{"formula": "the aqueous cleavage of the Si-Si bond of Si(SiH3)2(OH)-SiH3 (a cluster model of silicon) by HF", "case": "2 further explicit waters, etchant at 1 mol/L, associative path", "xc": "DLPNO-CCSD(T)/CBS//B3LYP-D4 plus ωB97M-V/SMD solvation", "remark": "this method missed its lab check; the change with temperature is unreliable", "log10 of the Eyring rate per bond in s⁻¹ (80 °C, 1 mol/L of etchant)": -6.5}
{"formula": "the aqueous cleavage of the Si-O bond of Si(OSiH3)(OH)2-OSiH3 (a cluster model of SiO2) by H3PO4 with H3O⁺", "case": "3 further explicit waters, etchant at 1 mol/L, its parts already together, associative path", "xc": "ωB97M-V/C-PCM//B3LYP-D4", "remark": "this method missed its lab check; the change with temperature is unreliable", "log10 of the Eyring rate per bond in s⁻¹ (80 °C, 1 mol/L of preassociated etchant)": 0.8, "log10 of the Eyring rate per bond in s⁻¹ (160 °C, 1 mol/L of preassociated etchant)": 0.9}
{"formula": "aqueous cleavage of the Zn-O bond of Zn(OH)(H2O)2-OZn(OH)(H2O)2 (a cluster model of an oxide of In, Ga, Zn or Sn, such as IGZO or ITO) by water (helped by NH3)", "case": "explicit solvation by 3 extra waters, 1 molar etchant, hydrolytic mechanism", "xc": "r2SCAN-D4/SMD//B3LYP-D4", "remark": "this method missed its lab check; the change with temperature is unreliable; the metal has fewer neighbors than in many solids, so may react far more easily than its film; the metal may hold too few waters; ωB97M-V's barriers on metals are below measured ones; forms with a further bridge, which can be much lower, were left out", "log10 of the Eyring rate per bond in s⁻¹ (80 °C, 1 mol/L of etchant)": 3.6}
{"formula": "aqueous reaction between HF and Ge(OH)3-Cl that breaks the Ge–Cl bond", "case": "3 additional explicit H₂O, etchant at 1 mol L⁻¹, associative reaction path", "xc": "PBE0-D3(BJ)/SMD//B3LYP-D4", "remark": "this method missed its lab check; the change with temperature is unreliable", "log10 of the Eyring rate per bond in s⁻¹ (80 °C, 1 mol/L of etchant)": 6.2}
{"formula": "the aqueous cleavage of the B-N bond of B(OH)2-NHB(NH2)2 (a cluster model of boron nitride) by F⁻", "case": "3 further explicit waters, etchant at 1 mol/L, associative path", "xc": "ωB97M-V/C-PCM//B3LYP-D4", "remark": "this method missed its lab check; the change with temperature is unreliable", "log10 of the Eyring rate per bond in s⁻¹ (80 °C, 1 mol/L of etchant)": -0.5}
{"formula": "Ge-H oxidation of Ge(GeH3)2(OH)-H (Ge cluster model) by H2O2(aq)", "case": "microsolvated by 3 additional waters, 1 mol/L etchant, concerted oxidation", "xc": "r2SCAN-D4/SMD//B3LYP-D4", "remark": "this method missed its lab check; the change with temperature is unreliable; B3LYP-D4 and ωB97M-V disagree, so the saddle may be misplaced; ωB97M-V's barriers for Ge and SiGe are far above those from measured etch rates", "log10 of the Eyring rate per bond in s⁻¹ (80 °C, 1 mol/L of etchant)": -0.3}
{"formula": "the aqueous cleavage of the Si-O bond of Si(OSiH3)2(CH3)-OSiH3 (a cluster model of a low-k organosilicate) by NH2O⁻", "case": "3 further explicit waters, etchant at 1 mol/L, associative path", "xc": "ωB97M-V/C-PCM//B3LYP-D4", "remark": "this method missed its lab check; the change with temperature is unreliable", "log10 of the Eyring rate per bond in s⁻¹ (80 °C, 1 mol/L of etchant)": 4.5}
{"formula": "HF-mediated Si–O bond scission in aqueous Si(OH)3-OZr(OH)3 (a molecular model of zirconium silicate)", "case": "3 additional explicit H₂O, etchant at 1 mol L⁻¹, associative reaction path", "xc": "PBE0-D3(BJ)/SMD//B3LYP-D4", "remark": "this method missed its lab check; the change with temperature is unreliable; the metal has fewer neighbors than in many solids, so may react far more easily than its film; the metal may hold too few waters; forms with a further bridge, which can be much lower, were left out", "log10 of the Eyring rate per bond in s⁻¹ (80 °C, 1 mol/L of etchant)": 2.3}